DFT results

At the r2SCAN+rVV10 level, a surface Al atom (bonded to 3 O, and to C of the adsorbate; 0.5 Å above the adsorbate-free surface's top heavy atom; one of 2 alike) beside intact adsorbed MgCp2 on pristine (0001) facet of α-phase Al2O3 (coverage 0.73 per nm²) (remark: partly dissociated, with a bond stretched by over 18%) shows a minimum Al–O bond length of 1.72 Å, a largest bonded Al–O distance of 1.80 Å and a r(Al_surf–C_ads) of 2.11 Å.